| compound | space group | system | theory | result |
|---|---|---|---|---|
| C16H24Cl2N2O4 | P-1 | (001) in-plane biaxial strain of +1% | HSE06+D3 | longest O bond length in the first coordination shell 1.255 Å; strain perpendicular to the (001) plane -1.026 % |
| HfSnO4 | Pmn21 | - | r2SCAN | longest O bond length in the first coordination shell 2.086 Å |
| O2 Si1 | Cc | (001) in-plane biaxial strain of -0.75% | HSE06 | longest O bond length in the first coordination shell 1.610 Å |
| C6H8O4 | P1 | +1.2% biaxial strain in the (010) plane | HSE06+D3 | longest O bond length in the first coordination shell 1.435 Å |
| K1 O1 | Cmce | [100] axis strained uniaxially by -1.5% | HSE06 | longest O bond length in the first coordination shell 1.491 Å; average Poisson strain 0.439 % |
| As2 Ba1 O8 V1 | C2/m | at 15 GPa | r2SCAN | longest O bond length in the first coordination shell 1.910 Å; change in cell volume -17.48 % |
| C2 F2 O4 Xe1 | C2/m | at 3 GPa | rVV10 | longest O bond length in the first coordination shell 1.171 Å; change in cell volume -14.18 % |
| Bi2 Ge1 O5 | Cmc2_1 | (100) in-plane biaxial strain of +2% | r2SCAN | longest O bond length in the first coordination shell 2.816 Å; strain perpendicular to the (100) plane -1.469 % |
| CH3F2NOS | P-1 | - | r2SCAN+D3(BJ) | longest O bond length in the first coordination shell 1.415 Å |
| Al2 Nb1 O8 V1 | Pmma | (001) in-plane biaxial strain of -1.2% | HSE06 | longest O bond length in the first coordination shell 1.837 Å; strain perpendicular to the (001) plane 1.946 % |
| O7 Sr1 Ti3 | P2_1/m | [100] axis strained uniaxially by +1% | r2SCAN | longest O bond length in the first coordination shell 2.372 Å; average Poisson strain -0.268 % |
| Ag1 K1 O2 | Pmmm | (001) in-plane biaxial strain of -2% | HSE06 | longest O bond length in the first coordination shell 1.984 Å; strain perpendicular to the (001) plane 1.015 % |
| C6H4Br2O2Se | Pc | at 0.5 GPa | r2SCAN+D3(BJ) | longest O bond length in the first coordination shell 1.446 Å; change in cell volume -3.887 % |
| C14H14N4O6 | P-1 | -2.4% uniaxial strain along [010] | HSE06+D3 | longest O bond length in the first coordination shell 1.266 Å; average Poisson strain 1.146 % |
| O7 P4 Se1 | P-1 | at 4 GPa | rev-vdW-DF2 | longest O bond length in the first coordination shell 1.720 Å; change in cell volume -15.45 % |
| O2 Ru1 | C2/m | (001) in-plane biaxial strain of +0.5% | r2SCAN | longest O bond length in the first coordination shell 2.001 Å; strain perpendicular to the (001) plane -0.772 % |